Computed values

Formula & Case & Method & Remark & Result \\
\hline
a-In–Ga–Zn–O with cation ratio In:Ga:Zn = 1:4:1 & Zn atom (bonded to 4 O; 3.10 Å from the defect) at interstitial H (charge +1; as a hydroxyl; nearest metals Zn at 2.4 Å, Ga at 2.5 Å, Ga at 2.5 Å, In at 2.7 Å and In at 2.8 Å) & DFT (r2SCAN) & such values missed their lab check; a learned potential made the glass & ⁶⁷Zn quadrupole coupling constant (C_Q) 22.2 MHz; quadrupole asymmetry parameter η 0.36 \\
amorphous Ga-Zn oxide (Ga:Zn = 2:1) & Zn atom (bonded to 4 O; 3.31 Å from the defect) at interstitial H (charge -1; as a hydroxyl; nearest metals Ga at 2.4 Å, Zn at 2.5 Å, Ga at 2.7 Å, Zn at 2.8 Å and Ga at 2.9 Å) & LAK on r2SCAN geometries & such values missed their lab check; a learned potential made the glass; metals trap two of the electrons; includes a lasting rearrangement of the glass & ⁶⁷Zn quadrupole coupling constant (C_Q) 13.8 MHz \\
a-In–Ga–Zn–O with cation ratio In:Ga:Zn = 2:1:2 & Zn atom (bonded to 4 O; 3.48 Å from the defect) at an O vacancy (charge +2; the missing O was bonded to 3 In; nearest metals In at 2.3 Å, In at 2.4 Å, In at 2.5 Å, Zn at 3.2 Å and In at 3.4 Å) & DFT (r2SCAN) & such values missed their lab check; a learned potential made the glass; includes a lasting rearrangement of the glass & ⁶⁷Zn quadrupole coupling constant (C_Q) -18.7 MHz; quadrupole asymmetry parameter η 0.36 \\
a-In–Ga–Zn–O with cation ratio In:Ga:Zn = 1:3:6 & Zn atom (bonded to 4 O; 3.49 Å from the defect) at interstitial H (charge -1; as H on metal; nearest metals Zn at 1.6 Å, Zn at 1.8 Å, Ga at 2.5 Å, Zn at 3.1 Å and In at 3.2 Å) & LAK on r2SCAN geometries & such values missed their lab check; a learned potential made the glass; usually not the lowest form at this charge & ⁶⁷Zn quadrupole coupling constant (C_Q) -14.3 MHz \\
amorphous indium-zinc oxide (2:1 In:Zn) & Zn atom (bonded to 4 O; 2.60 Å from the defect) at interstitial H (charge -1; as a hydroxyl; nearest metals Zn at 2.5 Å, Zn at 2.6 Å, Zn at 2.6 Å, In at 2.7 Å and In at 2.8 Å) & LAK on r2SCAN geometries & such values missed their lab check; a learned potential made the glass; it may ionize in a larger cell; metals trap two of the electrons, and in HSE06 such forms are almost never as stable as charge +1 & ⁶⁷Zn quadrupole coupling constant (C_Q) 19.8 MHz \\
amorphous gallium-zinc oxide (1:2 Ga:Zn) & Zn atom (bonded to 4 O; 3.32 Å from the defect) at an O vacancy holding one H (charge -1; as H on metal; the missing O was bonded to 1 Ga and 3 Zn; nearest metals Zn at 1.3 Å, Ga at 1.7 Å, Zn at 2.0 Å, Zn at 2.1 Å and Zn at 3.2 Å) & HSE06 on r2SCAN geometries & such values missed their lab check; a learned potential made the glass; it may ionize in a larger cell; metals trap two of the electrons, and in HSE06 such forms are almost never as stable as charge +1 & ⁶⁷Zn quadrupole coupling constant (C_Q) 32.0 MHz \\
amorphous indium-zinc oxide (1:2 In:Zn) & Zn atom (bonded to 4 O; 2.81 Å from the defect) at an O vacancy holding two H (charge +2; as one H on metal and a hydroxyl; the missing O was bonded to 2 In and 1 Zn; nearest metals Zn at 1.9 Å, In at 2.0 Å, In at 2.0 Å, In at 3.2 Å and Zn at 3.9 Å) & LAK on r2SCAN geometries & such values missed their lab check; a learned potential made the glass & ⁶⁷Zn quadrupole coupling constant (C_Q) 24.9 MHz \\
amorphous In-Zn oxide (In:Zn = 1:5) & Zn atom (bonded to 4 O at 1.92 to 2.09 Å), defect-free, quenched sample 5 & r2SCAN with semicore states & such values missed their lab check; a learned potential made the glass & ⁶⁷Zn quadrupole coupling constant (C_Q) 25.6 MHz \\
amorphous gallium-zinc oxide (1:5 Ga:Zn) & Zn atom (bonded to 4 O; 2.73 Å from the defect) at an O vacancy (charge +2; the missing O was bonded to 1 Ga and 2 Zn; nearest metals Ga at 2.4 Å, Zn at 2.7 Å, Zn at 2.7 Å, Zn at 2.7 Å and Zn at 2.8 Å) & DFT (r2SCAN) & such values missed their lab check; a learned potential made the glass & ⁶⁷Zn quadrupole coupling constant (C_Q) -13.8 MHz; quadrupole asymmetry parameter η 0.42 \\
amorphous indium-zinc oxide (1:1 In:Zn) & Zn atom (bonded to 4 O; to 5 O without the defect; 2.46 Å from the defect) at an O vacancy (charge +2; the missing O was bonded to 2 In and 2 Zn; nearest metals In at 2.2 Å, Zn at 2.3 Å, Zn at 2.5 Å, In at 2.7 Å and Zn at 2.9 Å) & HSE06 on r2SCAN geometries & such values missed their lab check; a learned potential made the glass; includes a lasting rearrangement of the glass & ⁶⁷Zn quadrupole coupling constant (C_Q) 40.9 MHz \\
amorphous Ga-Zn oxide (Ga:Zn = 1:1) & Zn atom (bonded to 4 O; 2.11 Å from the defect) at an O vacancy with one H 4.0 Å away (charge -1; as H on metal; the missing O was bonded to 2 Ga and 2 Zn; the metals nearest to the vacant site are Ga at 1.3 Å, Zn at 1.8 Å, Zn at 2.1 Å, Zn at 3.2 Å and Zn at 3.4 Å) & HSE06 on r2SCAN geometries & such values missed their lab check; a learned potential made the glass; metals trap two of the electrons & ⁶⁷Zn quadrupole coupling constant (C_Q) -17.0 MHz \\
a-InGaZnO$_{4}$ & Zn atom (neighbours O at 1.96, 2.03, 2.05 and 2.25 Å; H at 1.77 Å; nearest metal In at 2.95 Å; 1.77 Å from the defect) at an O vacancy holding one H (charge -1; as H on metal; the missing O was bonded to 2 In, 1 Ga and 1 Zn; nearest metals In at 1.8 Å, Zn at 1.9 Å, Ga at 2.3 Å, In at 2.6 Å and Zn at 3.0 Å) & HSE06 on r2SCAN geometries & such values missed their lab check; a learned potential made the glass; it may ionize in a larger cell; metals trap two of the electrons, and in HSE06 such forms are almost never as stable as charge +1 & ⁶⁷Zn quadrupole coupling constant (C_Q) -12.0 MHz; quadrupole asymmetry parameter η 0.56 \\
a-In–Ga–Zn–O with cation ratio In:Ga:Zn = 3:2:1 & Zn atom (bonded to 4 O at 1.92 to 2.04 Å), defect-free quenched configuration #5 & LAK on r2SCAN geometries & such values missed their lab check; a learned potential made the glass; the sign means little, as η is near 1 & ⁶⁷Zn quadrupole coupling constant (C_Q) -18.8 MHz \\
a-In–Ga–Zn–O with cation ratio In:Ga:Zn = 5:1:6 & Zn atom (bonded to 5 O; 3.96 Å from the defect) at an O vacancy (charge +2; the missing O was bonded to 2 In and 2 Zn; nearest metals In at 2.2 Å, Zn at 2.5 Å, Zn at 2.5 Å, Zn at 2.9 Å and Zn at 3.2 Å) & HSE06 on r2SCAN geometries & such values missed their lab check; a learned potential made the glass; includes a lasting rearrangement of the glass & ⁶⁷Zn quadrupole coupling constant (C_Q) -8.7 MHz \\
a-In–Ga–Zn–O with cation ratio In:Ga:Zn = 4:2:3 & Zn atom (bonded to 5 O; to 4 O without the defect; 2.70 Å from the defect) at interstitial H (charge -1; as H on metal; nearest metals Zn at 1.6 Å, In at 2.0 Å, Zn at 2.7 Å, Zn at 2.8 Å and Zn at 3.1 Å) & DFT (r2SCAN) & such values missed their lab check; a learned potential made the glass; usually not the lowest form at this charge; includes a lasting rearrangement of the glass & ⁶⁷Zn quadrupole coupling constant (C_Q) 19.6 MHz; quadrupole asymmetry parameter η 0.89 \\
a-In–Ga–Zn–O with cation ratio In:Ga:Zn = 2:1:3 & Zn atom (bonded to 4 O; 3.88 Å from the defect) at an O vacancy (charge 0; the missing O was bonded to 1 Ga and 2 Zn; nearest metals Ga at 1.4 Å, Zn at 1.5 Å, Zn at 2.1 Å, Zn at 3.1 Å and In at 3.5 Å) & HSE06 on r2SCAN geometries & such values missed their lab check; a learned potential made the glass & ⁶⁷Zn quadrupole coupling constant (C_Q) 13.9 MHz \\
a-In–Ga–Zn–O with cation ratio In:Ga:Zn = 1:1:4 & Zn atom (bonded to 4 O; 3.07 Å from the defect) at interstitial H (charge -1; as H on metal; nearest metals Zn at 1.6 Å, Ga at 2.2 Å, Ga at 2.6 Å, Ga at 3.0 Å and Zn at 3.1 Å) & DFT (r2SCAN) & such values missed their lab check; a learned potential made the glass; usually not the lowest form at this charge; includes a lasting rearrangement of the glass & ⁶⁷Zn quadrupole coupling constant (C_Q) 19.5 MHz; quadrupole asymmetry parameter η 0.47 \\
a-In–Ga–Zn–O with cation ratio In:Ga:Zn = 1:1:2 & Zn atom (bonded to 4 O; to 5 O without the defect; 2.70 Å from the defect) at an O vacancy holding one H (charge +1; as H on metal; the missing O was bonded to 2 In and 2 Zn; nearest metals Zn at 1.7 Å, In at 2.2 Å, In at 2.5 Å, Zn at 2.7 Å and Ga at 3.2 Å) & LAK on r2SCAN geometries & such values missed their lab check; a learned potential made the glass & ⁶⁷Zn quadrupole coupling constant (C_Q) 19.9 MHz \\
a-In–Ga–Zn–O with cation ratio In:Ga:Zn = 3:1:1 & Zn atom (bonded to 4 O at 1.87 to 1.98 Å), defect-free quenched configuration #8 & LAK on r2SCAN geometries & such values missed their lab check; a learned potential made the glass & ⁶⁷Zn quadrupole coupling constant (C_Q) -14.9 MHz \\
a-In–Ga–Zn–O with cation ratio In:Ga:Zn = 1:3:2 & Zn atom (bonded to 4 O at 1.99 to 2.14 Å), defect-free quenched configuration #8 & r2SCAN with semicore states & such values missed their lab check; a learned potential made the glass & ⁶⁷Zn quadrupole coupling constant (C_Q) 15.7 MHz \\
amorphous indium-zinc oxide (1:3 In:Zn) & Zn atom (bonded to 4 O at 1.96 to 2.05 Å), defect-free quenched configuration #6 & LAK on r2SCAN geometries & such values missed their lab check; a learned potential made the glass & ⁶⁷Zn quadrupole coupling constant (C_Q) 15.9 MHz \\